compound, method, remark, result
isolated Co adatom on Al(111) whose top layer contains Si at a fraction of 1/4, RPBE, "not checked against measurements; the adatom is metastable, as it's lower once it enters or rearranges the surface; it's partly embedded in the top layer; the added element's arrangement is assumed", hopping diffusion barrier in the easiest direction 1.220 eV; barrier for exchange with a surface atom 0.020 eV
single W adatom on monolayer h-BN under 1.5% of biaxial tension, PBEsol, the same calculation in r2SCAN+rVV10 missed its lab check on barriers; a closer site of lower spin may have been missed; functionals disagree on its spin, hopping diffusion barrier in the easiest direction 0.045 eV
isolated Mn adatom on the bare NiAl(110) surface, rev-vdW-DF2, the same calculation in r2SCAN+rVV10 missed its lab check on barriers, hopping diffusion barrier in the easiest direction 0.423 eV; hopping diffusion barrier in the second easiest direction 0.524 eV
single titanium adatom on platinum (111) subjected to 1.5% in-plane biaxial compression, r²SCAN+rVV10, not checked against measurements; the program warned about an electronic state, hopping diffusion barrier in the easiest direction 0.221 eV
adsorbed Co monomer on a pseudomorphic Nb double layer on Mo(110), RPBE, not checked against measurements; functionals disagree on its spin; the added element's arrangement is assumed, hopping diffusion barrier in the easiest direction 0.345 eV
isolated Mo adatom on Cu(100) whose top layer contains Cr at a fraction of 1/4, r²SCAN+rVV10, not checked against measurements; functionals disagree on its spin; the added element's arrangement is assumed, hopping diffusion barrier in the easiest direction 0.498 eV; hopping diffusion barrier in the second easiest direction 0.665 eV
one tin atom adsorbed on a 1T-phase SnS2 monolayer, PBEsol, the same calculation in r2SCAN+rVV10 missed its lab check on barriers, hopping diffusion barrier in the easiest direction 0.347 eV
Ir_1 on monolayer MoS2, rev-vdW-DF2, the same calculation in r2SCAN+rVV10 missed its lab check on barriers, hopping diffusion barrier in the easiest direction 1.058 eV